VCoSn₄ in P4/nbm, no. 125, (1 1 0) facet by r²SCAN (remark: on the second side of (110), next to Co and V) → barrier to splitting adsorbed H2 in r2SCAN 0.09 eV, transition-state energy for splitting H2 in r2SCAN -0.13 eV, energy of H2's fragments side by side in r2SCAN -0.31 eV
Sr₅CaSi₂O₁₀ in C2/c, no. 15, (1 1 -1) facet by r²SCAN (remark: on (11−1), next to O and Sr) → barrier to splitting adsorbed H2 in r2SCAN 0.30 eV, barrier to splitting gaseous H2 in r2SCAN 0.15 eV, transition-state energy for splitting H2 in r2SCAN 0.15 eV
KW₃Te₃ in Pnma, no. 62, (0 0 1) facet by r²SCAN (remark: on (001), next to W) → barrier to splitting adsorbed H2 in r2SCAN 2.21 eV, barrier to splitting gaseous H2 in r2SCAN 2.13 eV, energy of H2's fragments side by side in r2SCAN 2.12 eV, transition-state energy for splitting H2 in r2SCAN 2.13 eV
Mg₃Ni₂Sn in Fd-3m, no. 227, (1 0 0) facet by r²SCAN (remark: on the second side of (100), next to Ni) → barrier to splitting adsorbed H2 in r2SCAN 0.01 eV, energy of H2's fragments side by side in r2SCAN -0.71 eV
Rh₄GaGeAs₂ in Pm, no. 6, (0 1 1) facet by r²SCAN (remark: on the GaAs side of (011), next to Rh) → barrier to splitting adsorbed H2 in r2SCAN 0.12 eV, energy of H2's fragments side by side in r2SCAN -0.17 eV, transition-state energy for splitting H2 in r2SCAN -0.06 eV
NbGa₃ in I4/mmm, no. 139, (1 1 2) facet by r²SCAN (remark: on (112), next to Nb) → barrier to splitting adsorbed H2 in r2SCAN 0.25 eV, transition-state energy for splitting H2 in r2SCAN -0.53 eV, energy of H2's fragments side by side in r2SCAN -0.76 eV
Rh₂SnTe in P2₁/c, no. 14, (1 0 0) facet by r²SCAN (remark: on the second side of (100), next to Rh) → barrier to splitting adsorbed H2 in r2SCAN 0.00 eV, energy of H2's fragments side by side in r2SCAN -0.77 eV, transition-state energy for splitting H2 in r2SCAN -0.14 eV
half-Heusler ScNiSb, (1 0 0) facet by r²SCAN (remark: on (100), next to Ni) → barrier to splitting adsorbed H2 in r2SCAN 0.03 eV, transition-state energy for splitting H2 in r2SCAN -0.76 eV, energy of H2's fragments side by side in r2SCAN -0.81 eV